We ran r2SCAN+rVV10 on TaWIr10 (space group C2/m, monoclinic) and found that its DOS within ~0.4 eV of EF is 0.586 states/eV per atom.
We ran DD-PBE0 on Ra4S3O (space group C2/m, monoclinic) and found that its calculated band gap is 3.39 eV.
When RuO2 (space group P42/mnm) (+1.12% shear strain between [100] and [001]) is calculated with DFT-r2SCAN, the DOS within ~0.2 eV of EF is 0.507 states/eV per atom, the Drude plasma energy ħω_p averaged over directions is 3.421 eV, the product of resistivity and electron mean free path, averaged over directions is 13.99 10⁻¹⁶ Ω m², the strain energy Es is 0.498 meV/atom and the shear stress component is 1.371 GPa. Measurements on unstrained RuO2 (P42/mnm) find a plasma energy of 5.22 eV (Drude term of Drude-Lorentz fit, bulk).
When Sr9PN5 (space group Cm) is calculated with PBE0, the volume is 23.3 Å^3/atom.
We ran DFT-r2SCAN on Mn2FeMoO6 (space group R3, rhombohedral) (remark: doubtful) and found that its K0 is 193 GPa.
We ran r2SCAN+D3(BJ)-ATM on GaAl2B2N5 (space group Cm, monoclinic) ([001], [010] shear strain component = +3.6%) and found that its strain energy Es is 6.112 meV/atom and its shear stress component is 6.274 GPa.
When Be3MgSeTe3 (space group R3m, rhombohedral) (ε_[0001] = -1.6%, uniaxial) is calculated with DFT-PBEsol (remark: without LO-TO splitting), the highest optical phonon frequency at Γ is 546 cm⁻¹.
When PTaO4 (space group Cm, monoclinic) is calculated with DFT-PBEsol, the ΔHf is -2.16 eV atom⁻¹.